Simulation summary

According to r²SCAN, LaMg6Sn6 in Immm, orthorhombic has a theoretical VBM–CBM gap of 0.00 eV.
At the r2SCAN+U level, BaCoO3 (barium cobaltate) in C2, monoclinic shows a 300 K effective density of valence-band states NV of 1.1e+20 per cm³, an E(VB) − E(VB−1) in the spin channel of the valence-band maximum of 0.05 eV and a magnitude of the VBM offset between spin channels of 0.11 eV.
At the r²SCAN level, Sc2Ru2Al in Immm, orthorhombic shows a formation energy from the elements of -0.55 eV/atom.
At the r²SCAN level, Y2TiCo16 in R3m shows a theoretical VBM–CBM gap of 0.00 eV.
According to r2SCAN+rVV10, cubic antiperovskite Sr3SbN has an EFG tensor eigenvalue Vzz for Sr of -20.6 ×10²¹ V/m², a quadrupole asymmetry parameter for strontium of 0.00, a Sr quadrupolar coupling constant CQ (absolute value) of 152 MHz, a highest pure quadrupole resonance frequency of strontium of 25.4 MHz, an EFG tensor eigenvalue Vzz for Sb of 0.00 ×10²¹ V/m² and an EFG tensor eigenvalue Vzz for N of 0.00 ×10²¹ V/m².
According to r2SCAN+rVV10 shifted to the HSE06 gap, Fr3MnH5 in I4/mcm, tetragonal has a no(589 nm) of 1.90 and a real part of the refractive index for E ∥ c at 589 nm of 1.92.
At the r²SCAN level, YZrNi8B2 in P6/mmm, hexagonal (remark: metallic, and in good metals electrons carry most of the heat) shows a K/μ of 2.18, a longitudinal sound velocity of 6.23 km/s, a transverse speed of sound of 3.33 km/s, a Debye velocity of 3.72 km/s, a TD of 486 K and a minimum lattice thermal conductivity κ_min of 1.4 W/mK.
At the r2SCAN+U+rVV10 level, Tl2CuCrBr6 in Fm-3m shows a net magnetization of 0.00 Bohr magnetons per atom.